According to r2SCAN on HSE06 geometries, the point defect Re(Si) in beta-Si3N4 (defect charge +1, total spin 1, approximate point group Cs) has a spin population summed over all N atoms of 0.58 electrons, a spin population summed over all Re atoms of 1.30 electrons and a spin population summed over all Si atoms of 0.12 electrons.